Simulation summary

monoclinic HfO2 (space group P21/c), Br on O's site, charge +2, spin 1/2, on the O site with 3 Hf at a mean 2.08 Å, about C1 symmetry, nucleus: Hf with 7 O at 2.06 to 2.31 Å and 1 Br at 2.86 Å, 2.17 Å from the atom with the most spin
functional: DD-PBE0 on HSE06 geometries
remark: this charge is never the stable one
site spin magnetisation (Voronoi-cell integration): -0.007 electrons

zinc-blende GaAs (space group F-43m), Si on As's site next to Si on As's site, charge -1, spin 1/2, about C2v symmetry, nucleus: Ga with 1 Si at 2.41 Å and 3 As at 2.46 to 2.49 Å, 2.41 Å from the atom with the most spin, mean of 2 alike
functional: PBEsol on HSE06 geometries
remark: probably depends on the cell's size
site spin magnetisation (Voronoi-cell integration): 0.031 electrons

InP, complex of magnesium at the indium position and a phosphorus antisite on the indium site (Mg_{In}–P_{In}), charge 0, spin 1/2, about C1 symmetry, nucleus: P with 1 P at 2.27 Å and 3 In at 2.61 to 2.65 Å, 4.05 Å from the atom with the most spin
functional: r2SCAN on HSE06 geometries
site spin magnetisation (Voronoi-cell integration): 0.079 electrons

GaP, copper at the gallium position (Cu_{Ga}), charge -1, spin 1/2, about C1 symmetry, nucleus: Ga with 4 P at 2.34 to 2.37 Å, 3.87 Å from the atom with the most spin
functional: r2SCAN on HSE06 geometries
site spin magnetisation (Voronoi-cell integration): -0.001 electrons